Computed values

compound  space group  system  theory  remark  formation energy [eV per atom]  experiment
Ag2B2SSe3  P1  -  TPSS  doubtful: it includes the strain energy of another functional's geometry  -0.1  -
Zr3C  R-3m  -  PET-MAD-S 1.6 (machine-learned potential)  -  -0.5  -
V4Ru8Ga3Si  Pmmm  -  DFT (PBEsol)  -  -0.4  -
La2Pd4Zn3Hg  C222  -  MACE-MPA-0 (machine-learned potential)  -  -0.6  -
BiSb3Se4Te2  Cm  sheet, 1 layer  r2SCAN+D3(BJ)  -  -0.2  -
C14 TaCo2  P63/mmc  -  DFT (PBEsol)  doubtful: it includes the strain energy of another functional's geometry  -0.2  -
MgScIrNi  F-43m  -  r2SCAN+rVV10  -  -0.6  -
NiAuSn3  P21/c  -  SevenNet-0 (machine-learned potential)  -  -0.2  -
LT-ZrMo2O8  -  -  r2SCAN meta-GGA  -  -2.6  -
orthorhombic InS  Pnnm  -  DFT (PBEsol)  -  -0.5  formation enthalpy = -133.9 kJ/mol, or -0.6939 eV/atom (298 K)
LuWO4  P2/c  -  DFT (PBEsol)  -  -2.7  -
ZnCd2In3P3Se3  Cm  -  PET-MAD-S 1.6 (machine-learned potential)  -  -0.6  -